hybrid DFT (HSE06) predicts that the (110) facet of Cs2TaBr2I4 in C2/m (19.3 Å thick) has a near-Fermi-level density of states (DOS, window half-width ≈ 0.2 eV) of 0.398 states/eV per atom.